Calculated properties

Within transition-state theory on RPBE with r2SCAN+rVV10's prefactor, an isolated Cu adatom on Cu(100) with 0.25 ML of In substituted into the surface layer (remark: not checked against measurements; the adatom is metastable, as it's lower once it enters or rearranges the surface; the added element's arrangement is assumed; the prefactor is assumed, and may be tenfold off) is found to have a rate per path of exchange with a surface atom (25 °C) of 5.2e+08 s⁻¹, a rate per path of exchange with a surface atom (100 °C) of 3.4e+09 s⁻¹, a rate per path of exchange with a surface atom (250 °C) of 2.9e+10 s⁻¹ and a rate per path of exchange with a surface atom (400 °C) of 9.6e+10 s⁻¹.